First-principles data

tetragonal PtRhTiZn(100) surface (space group I-4m2), 6.0 Å slab by HSE06 hybrid DFT (remark: doubtful: it includes the strain energy of another functional's geometry) => surface energy 2.36 J/m2
tetragonal AgAl<sub>3</sub>Cu(110) surface (space group I4mm), 7.9 Å slab by r2SCAN+D4 => surface energy 1.38 J/m2
MgZn2SSe2 (space group I-4m2), (100) surface, 9.9 Å film by r2SCAN meta-GGA => surface energy 0.48 J/m2
rhombohedral NPdTi<sub>2</sub>(11-20) surface (space group R-3m), 4.4 Å slab by MACE-MPA-0 (machine-learned potential) => surface energy 1.93 J/m2
LiBa2CuP2 (space group P-6m2), (11-20) surface, 8.6 Å film by HISS (remark: doubtful: it includes the strain energy of another functional's geometry) => surface energy 0.72 J/m2
Fe3Ga2 (space group R-3m), (10-11) surface, 12.5 Å film by r2SCAN meta-GGA => surface energy 1.63 J/m2
orthorhombic GeNiZr(010) surface (space group Pnma), 7.7 Å slab by r2SCAN+rVV10 => surface energy 2.49 J/m2
orthorhombic AgGaSr<sub>2</sub>(010) surface (space group Amm2), 6.8 Å slab by r2SCAN+SOC (remark: doubtful: it includes the strain energy of another functional's geometry) => surface energy 0.65 J/m2
tetragonal K<sub>2</sub>NaNbO<sub>4</sub>(100) surface (space group I-4), 8.6 Å slab by DFT (PBEsol) => surface energy 0.42 J/m2
tetragonal HfN<sub>4</sub>Ti<sub>2</sub>Zr(110) surface (space group P4mm), 4.4 Å slab by r2SCAN+rVV10 => surface energy 1.77 J/m2
tetragonal Ga<sub>4</sub>InSb<sub>5</sub>(100) surface (space group I-4), 14.7 Å slab by MACE-MPA-0 (machine-learned potential) => surface energy 0.57 J/m2
tetragonal As<sub>3</sub>Y<sub>2</sub>Zr(110) surface (space group I4/mmm), 8.4 Å slab by r2SCAN+D3(BJ) (remark: doubtful: it includes the strain energy of another functional's geometry) => surface energy 0.90 J/m2
hexagonal HfSnZr(10-10) surface (space group P-62m), 13.3 Å slab by r2SCAN meta-GGA => surface energy 1.91 J/m2
hexagonal Al<sub>3</sub>Au<sub>2</sub>CuHf<sub>3</sub>(10-10) surface (space group P-62m), 5.8 Å slab by HISS (remark: doubtful: it includes the strain energy of another functional's geometry) => surface energy 2.23 J/m2
hexagonal Fe<sub>3</sub>SiW<sub>2</sub>(10-10) surface (space group P6<sub>3</sub>/mmc), 8.1 Å slab by DFT (PBEsol) => surface energy 3.57 J/m2
monoclinic Ir<sub>2</sub>RhTe<sub>6</sub>(100) surface (space group C2/m), 10.0 Å slab by DFT-LDA => surface energy 0.87 J/m2